First-principles data

crystal	space group	theory	result
rhombohedral CuHPO4	R-3	r2SCAN+U	Cu-site V_zz -17.1 ×10²¹ V/m²; asymmetry parameter η of the Cu EFG tensor 0.05; Cu quadrupolar coupling constant C_Q (absolute value) 91.0 MHz; frequency of the uppermost Cu NQR line 45.5 MHz; H-site V_zz 3.25 ×10²¹ V/m²; asymmetry parameter η of the H EFG tensor 0.12
Nb6NiRu5	C2/m	r²SCAN	Ni-site V_zz -2.01 ×10²¹ V/m²; asymmetry parameter η of the Ni EFG tensor 0.39; Ni quadrupolar coupling constant C_Q (absolute value) 7.89 MHz; frequency of the uppermost Ni NQR line 4.05 MHz
monoclinic Pb4O2SBr2	C2/m	r2SCAN+rVV10	O-site V_zz 1.66 ×10²¹ V/m²; asymmetry parameter η of the O EFG tensor 0.69; O quadrupolar coupling constant C_Q (absolute value) 1.03 MHz; frequency of the uppermost O NQR line 0.286 MHz; S-site V_zz -6.15 ×10²¹ V/m²; asymmetry parameter η of the S EFG tensor 0.14
rhombohedral LaPd2Ag	R-3m	r²SCAN	La-site V_zz -10.2 ×10²¹ V/m²; asymmetry parameter η of the La EFG tensor 0.00; La quadrupolar coupling constant C_Q (absolute value) 50.6 MHz; frequency of the uppermost La NQR line 10.8 MHz; Pd-site V_zz 11.4 ×10²¹ V/m²; asymmetry parameter η of the Pd EFG tensor 0.00
Mn3FeS4	P-43m	r²SCAN	Mn-site V_zz -2.92 ×10²¹ V/m²; asymmetry parameter η of the Mn EFG tensor 0.00; Mn quadrupolar coupling constant C_Q (absolute value) 23.3 MHz; frequency of the uppermost Mn NQR line 6.99 MHz; Fe-site V_zz -12.2 ×10²¹ V/m²; asymmetry parameter η of the Fe EFG tensor 0.00
monoclinic Na2LiScF6	P21/c	r²SCAN	Na-site V_zz -0.64 ×10²¹ V/m²; asymmetry parameter η of the Na EFG tensor 0.71; Na quadrupolar coupling constant C_Q (absolute value) 1.62 MHz; frequency of the uppermost Na NQR line 0.873 MHz; Li-site V_zz 0.024 ×10²¹ V/m²; asymmetry parameter η of the Li EFG tensor 0.47
monoclinic CaAgScSe3	P21/m	r²SCAN	Ag-site V_zz 5.33 ×10²¹ V/m²; asymmetry parameter η of the Ag EFG tensor 0.53; Ca-site V_zz -1.22 ×10²¹ V/m²; asymmetry parameter η of the Ca EFG tensor 1; Ca quadrupolar coupling constant C_Q (absolute value) 1.20 MHz; frequency of the uppermost Ca NQR line 0.231 MHz
V3CrRh	C2/m	r²SCAN	Cr-site V_zz 1.94 ×10²¹ V/m²; asymmetry parameter η of the Cr EFG tensor 0.19; Cr quadrupolar coupling constant C_Q (absolute value) 7.03 MHz; frequency of the uppermost Cr NQR line 3.54 MHz
Ra(BF4)2	C2/m	r²SCAN	Ra-site V_zz 20.7 ×10²¹ V/m²; asymmetry parameter η of the Ra EFG tensor 0.61; B-site V_zz 0.191 ×10²¹ V/m²; asymmetry parameter η of the B EFG tensor 0.93; B quadrupolar coupling constant C_Q (absolute value) 0.188 MHz; frequency of the uppermost B NQR line 0.106 MHz
rhombohedral YScPd4Sn2	R-3m	r²SCAN	Y-site V_zz -2.41 ×10²¹ V/m²; asymmetry parameter η of the Y EFG tensor 0.00; Sc-site V_zz -1.06 ×10²¹ V/m²; asymmetry parameter η of the Sc EFG tensor 0.00; Sc quadrupolar coupling constant C_Q (absolute value) 5.61 MHz; frequency of the uppermost Sc NQR line 1.20 MHz
cubic Ni7Pt	Fm-3m	r²SCAN	Pt-site V_zz 0.00 ×10²¹ V/m²
tetragonal NbPd14Sb	P4/mmm	r²SCAN	Nb-site V_zz -3.55 ×10²¹ V/m²; asymmetry parameter η of the Nb EFG tensor 0.00; Nb quadrupolar coupling constant C_Q (absolute value) 27.5 MHz; frequency of the uppermost Nb NQR line 4.58 MHz; Sb-site V_zz -4.79 ×10²¹ V/m²; asymmetry parameter η of the Sb EFG tensor 0.00
tetragonal Hf2Ru3Ga	P4/mmm	r²SCAN	Hf-site V_zz 2.69 ×10²¹ V/m²; asymmetry parameter η of the Hf EFG tensor 0.00; Hf quadrupolar coupling constant C_Q (absolute value) 219 MHz; frequency of the uppermost Hf NQR line 47.0 MHz; Ga-site V_zz -3.47 ×10²¹ V/m²; asymmetry parameter η of the Ga EFG tensor 0.00
orthorhombic Zr2NiPt	Amm2	r²SCAN	Ni-site V_zz 4.15 ×10²¹ V/m²; asymmetry parameter η of the Ni EFG tensor 0.94; Ni quadrupolar coupling constant C_Q (absolute value) 16.2 MHz; frequency of the uppermost Ni NQR line 9.24 MHz
K3Tm3NpS8	R-3m	r2SCAN+rVV10	K-site V_zz -1.88 ×10²¹ V/m²; asymmetry parameter η of the K EFG tensor 0.45; K quadrupolar coupling constant C_Q (absolute value) 2.74 MHz; frequency of the uppermost K NQR line 1.41 MHz
monoclinic ordered Na0.5Li0.5YTe2	P2/m	r2SCAN+rVV10	Na-site V_zz 0.02 ×10²¹ V/m²; asymmetry parameter η of the Na EFG tensor 0.64; Na quadrupolar coupling constant C_Q (absolute value) 0.050 MHz; frequency of the uppermost Na NQR line 0.026 MHz; Li-site V_zz 0.00 ×10²¹ V/m²
monoclinic La2P4O13	C2/c	r²SCAN	La-site V_zz -6.75 ×10²¹ V/m²; asymmetry parameter η of the La EFG tensor 0.56; La quadrupolar coupling constant C_Q (absolute value) 33.6 MHz; frequency of the uppermost La NQR line 6.97 MHz
Y4ScAg3	Pmmm	r²SCAN	Sc-site V_zz -3.35 ×10²¹ V/m²; asymmetry parameter η of the Sc EFG tensor 0.96; Sc quadrupolar coupling constant C_Q (absolute value) 17.8 MHz; frequency of the uppermost Sc NQR line 3.44 MHz
tetragonal TiTaGe2Sb2	P4mm	r²SCAN	Ti-site V_zz -2.37 ×10²¹ V/m²; asymmetry parameter η of the Ti EFG tensor 0.00; Ti quadrupolar coupling constant C_Q (absolute value) 14.2 MHz; frequency of the uppermost Ti NQR line 3.03 MHz; Ta-site V_zz -15.5 ×10²¹ V/m²; asymmetry parameter η of the Ta EFG tensor 0.00
tetragonal MnCuZn2	P4/mmm	r²SCAN	Mn-site V_zz -0.16 ×10²¹ V/m²; asymmetry parameter η of the Mn EFG tensor 0.00; Mn quadrupolar coupling constant C_Q (absolute value) 1.25 MHz; frequency of the uppermost Mn NQR line 0.375 MHz; Cu-site V_zz 1.44 ×10²¹ V/m²; asymmetry parameter η of the Cu EFG tensor 0.00
monoclinic BaVMoO6	C2	r2SCAN+U	Ba-site V_zz -5.30 ×10²¹ V/m²; asymmetry parameter η of the Ba EFG tensor 0.69; Ba quadrupolar coupling constant C_Q (absolute value) 30.2 MHz; frequency of the uppermost Ba NQR line 16.3 MHz; V-site V_zz 4.27 ×10²¹ V/m²; asymmetry parameter η of the V EFG tensor 0.67
monoclinic Ti4Mo2C3As3	C2/c	r²SCAN	Mo-site V_zz 1.72 ×10²¹ V/m²; asymmetry parameter η of the Mo EFG tensor 0.93; Mo quadrupolar coupling constant C_Q (absolute value) 0.915 MHz; frequency of the uppermost Mo NQR line 0.245 MHz
tetragonal Ca2MgIr3Ga4	P-4m2	r²SCAN	Ca-site V_zz 2.15 ×10²¹ V/m²; asymmetry parameter η of the Ca EFG tensor 0.03; Ca quadrupolar coupling constant C_Q (absolute value) 2.12 MHz; frequency of the uppermost Ca NQR line 0.454 MHz; Mg-site V_zz 1.42 ×10²¹ V/m²; asymmetry parameter η of the Mg EFG tensor 0.00
orthorhombic ThRuAl	Pnma	r²SCAN	Th-site V_zz 9.02 ×10²¹ V/m²; asymmetry parameter η of the Th EFG tensor 0.81; Th quadrupolar coupling constant C_Q (absolute value) 679 MHz; frequency of the uppermost Th NQR line 185 MHz; Ru-site V_zz 9.73 ×10²¹ V/m²; asymmetry parameter η of the Ru EFG tensor 0.70
rhombohedral MgAs2Se4	R-3m	r2SCAN+rVV10	Mg-site V_zz -0.154 ×10²¹ V/m²; asymmetry parameter η of the Mg EFG tensor 0.00; Mg quadrupolar coupling constant C_Q (absolute value) 0.743 MHz; frequency of the uppermost Mg NQR line 0.223 MHz; As-site V_zz -0.199 ×10²¹ V/m²; asymmetry parameter η of the As EFG tensor 0.00
monoclinic CsEuTaS4	P21/m	r2SCAN+rVV10	Cs-site V_zz 4.58 ×10²¹ V/m²; asymmetry parameter η of the Cs EFG tensor 0.71; Cs quadrupolar coupling constant C_Q (absolute value) 0.380 MHz; frequency of the uppermost Cs NQR line 0.077 MHz; Eu-site V_zz 8.66 ×10²¹ V/m²; asymmetry parameter η of the Eu EFG tensor 0.59
rhombohedral ordered ScTe0.5S0.5	R3m	r²SCAN	Te-site V_zz 5.84 ×10²¹ V/m²; asymmetry parameter η of the Te EFG tensor 0.00; S-site V_zz -1.83 ×10²¹ V/m²; asymmetry parameter η of the S EFG tensor 0.00; S quadrupolar coupling constant C_Q (absolute value) 3.08 MHz; frequency of the uppermost S NQR line 1.54 MHz
tetragonal HfTi2Ni2	P4/mbm	r²SCAN	Hf-site V_zz 24.6 ×10²¹ V/m²; asymmetry parameter η of the Hf EFG tensor 0.00; Hf quadrupolar coupling constant C_Q (absolute value) 2008 MHz; frequency of the uppermost Hf NQR line 430 MHz; Ti-site V_zz -2.06 ×10²¹ V/m²; asymmetry parameter η of the Ti EFG tensor 0.73
orthorhombic Sr3CuAg2	Pnma	r²SCAN	Cu-site V_zz 3.78 ×10²¹ V/m²; asymmetry parameter η of the Cu EFG tensor 0.05; Cu quadrupolar coupling constant C_Q (absolute value) 20.1 MHz; frequency of the uppermost Cu NQR line 10.1 MHz
tetragonal FeCo2Ga4	I4/mmm	r²SCAN	Ga-site V_zz 8.42 ×10²¹ V/m²; asymmetry parameter η of the Ga EFG tensor 0.36; Ga quadrupolar coupling constant C_Q (absolute value) 34.8 MHz; frequency of the uppermost Ga NQR line 17.8 MHz
tetragonal Zr2Rh5AlB2	P4/mbm	r²SCAN	Zr-site V_zz -4.05 ×10²¹ V/m²; asymmetry parameter η of the Zr EFG tensor 0.15; Zr quadrupolar coupling constant C_Q (absolute value) 17.2 MHz; frequency of the uppermost Zr NQR line 5.14 MHz; Al-site V_zz 0.83 ×10²¹ V/m²; asymmetry parameter η of the Al EFG tensor 0.00
Co2Ta2O7	C2/m	r2SCAN+U	Co-site V_zz 5.43 ×10²¹ V/m²; asymmetry parameter η of the Co EFG tensor 0.23; Co quadrupolar coupling constant C_Q (absolute value) 55.2 MHz; frequency of the uppermost Co NQR line 11.8 MHz; Ta-site V_zz 4.41 ×10²¹ V/m²; asymmetry parameter η of the Ta EFG tensor 0.32